Computed values

| Compound | Case | Method | Si–As interatomic distance (4 closest As neighbours) [angstrom] | Stretching force constant between silicon and each of its 4 nearest arsenic atoms [eV/Å²] |
|---|---|---|---|---|
| zinc blende GaAs | silicon at the gallium position, charge +1 | DFT-r2SCAN | 2.40 | 6.3 |
| zinc blende AlAs | silicon at the aluminum position, charge +1 | DFT-r2SCAN | 2.40 | 6.2 |